According to DFT (r2SCAN), BeCu<sub>2</sub>SiS<sub>4</sub> (No. 121) has a computed band gap of 1.85 eV. At the hybrid DFT (HSE06) level, CaZnTeS (P3m1) shows a computed band gap of 2.50 eV. According to hybrid DFT (HSE06), beta-SnB<sub>4</sub>O<sub>7</sub> has a magnetic moment of 0.00 μB per atom. At the r2SCAN, from the Fermi surface level, Y2IrGa3 (Cm) shows a mean plasma frequency of 3.84 eV.